* N(CH3)2 adsorbed on Mo(110) already carrying 10.7 O adatoms per square nanometre, 1.12 nm² cell: rev-vdW-DF2 (remark: the layer has a lower arrangement that the search missed) shortest interfacial H–Mo bond, adsorbate H to surface Mo 2.14 Å, shortest interfacial N–Mo bond, adsorbate N to surface Mo 2.12 Å, longest intra-adsorbate C-H bond length 1.12 Å, longest intra-adsorbate C-N bond length 1.48 Å